O7Sc2Ti2 (space group C2/m) by DD-RSH-CAM => calculated DD-RSH-CAM direct–fundamental gap difference E_g,dir − E_g 0.11 eV
chalcopyrite LiGaTe2 (space group I-42d) by DD-RSH-CAM with spin-orbit coupling => calculated DD-RSH-CAM direct–fundamental gap difference E_g,dir − E_g 0.10 eV
AgBiCl6Cs2 double perovskite (space group Fm-3m) by DD-RSH-CAM with spin-orbit coupling => calculated DD-RSH-CAM direct–fundamental gap difference E_g,dir − E_g 0.52 eV
Th3AsN3 (space group R-3) by DD-RSH-CAM with spin-orbit coupling => calculated DD-RSH-CAM direct–fundamental gap difference E_g,dir − E_g 0.06 eV
pseudocubic P4Si3 (space group P-43m) by DD-RSH-CAM => calculated DD-RSH-CAM direct–fundamental gap difference E_g,dir − E_g 0.11 eV
luzonite-type InGa3P4 (space group P-43m) by DD-RSH-CAM with spin-orbit coupling => calculated DD-RSH-CAM direct–fundamental gap difference E_g,dir − E_g 0.00 eV
wurtzite GaAs (space group P63mc) by DD-RSH-CAM with spin-orbit coupling => calculated DD-RSH-CAM direct–fundamental gap difference E_g,dir − E_g 0.00 eV
BaK2O2 (space group P-3m1) by DD-RSH-CAM with spin-orbit coupling => calculated DD-RSH-CAM direct–fundamental gap difference E_g,dir − E_g 0.43 eV